Calculated properties

According to r²SCAN, the (010) surface of Ag2SnSSe2 (Cmc21) (7.2 Å film) has a surface formation energy of 0.17 J m-2.
At the r²SCAN+D3(BJ)+SOC level, bismuth incorporated on the germanium sublattice in Ag2GeS3 (Cmc21) (1 in 6) (remark: doubtful: it includes the strain energy of another functional's geometry) shows a substitution energy of 1.39 eV.